DFT results

crystal & symmetry & method & states at the Fermi level per eV per atom of its element (Ag 4d) & states at the Fermi level per eV per atom of its element (In 5s) & states at the Fermi level per eV per atom of its element (In 5p) & states at the Fermi level per eV per atom of its element (Al 3p) \\
\hline
Ag$_{2}$InAl & No. 123 & DFT (r2SCAN) & 0.055 & 0.13 & 0.31 & 0.33 \\